Simulation summary

We ran r2SCAN+rVV10 on monoclinic C<sub>14</sub>H<sub>15</sub>NO<sub>3</sub> [P2<sub>1</sub>] and found that its C–H nearest-neighbor distance is 1.08 angstrom, its C–O nearest-neighbor distance is 1.22 angstrom, its closest C–C contact distance is 1.35 angstrom and its C–N nearest-neighbor distance is 1.40 angstrom.
When hexagonal Ba<sub>3</sub>TaN<sub>3</sub>Cl<sub>2</sub> [P6<sub>3</sub>cm] is calculated with r²SCAN, the Ta–N nearest-neighbor distance is 1.91 angstrom, the Ba–N nearest-neighbor distance is 2.65 angstrom, the closest Cl–Cl contact distance is 3.20 angstrom and the Ba–Cl nearest-neighbor distance is 3.21 angstrom.
We ran r²SCAN on Hf2VPd4As4 [Pm] and found that its Pd–As nearest-neighbor distance is 2.46 angstrom, its V–As nearest-neighbor distance is 2.49 angstrom and its Hf–As nearest-neighbor distance is 2.73 angstrom.
When rhombohedral Ag<sub>2</sub>Zn<sub>4</sub>Al [R-3m] is calculated with r²SCAN, the Ag–Zn nearest-neighbor distance is 2.61 angstrom, the closest Zn–Zn contact distance is 2.68 angstrom and the Zn–Al nearest-neighbor distance is 2.73 angstrom.
When Ba2YHfO6 [Fm-3m] is calculated with r²SCAN, the Hf–O nearest-neighbor distance is 2.07 angstrom, the Y–O nearest-neighbor distance is 2.23 angstrom and the Ba–O nearest-neighbor distance is 3.04 angstrom.
When orthorhombic La<sub>4</sub>Ir [Cmce] is calculated with r²SCAN, the La–Ir nearest-neighbor distance is 2.87 angstrom.
When tetragonal Y<sub>2</sub>CoCdC [P4/mmm] is calculated with r²SCAN, the Co–C nearest-neighbor distance is 1.84 angstrom, the Y–C nearest-neighbor distance is 2.54 angstrom and the Y–Cd nearest-neighbor distance is 3.14 angstrom.
We ran r2SCAN+rVV10 on tetragonal Ca<sub>4</sub>BiAs<sub>2</sub> [I-42d] and found that its Ca–As nearest-neighbor distance is 2.94 angstrom and its Ca–Bi nearest-neighbor distance is 3.14 angstrom.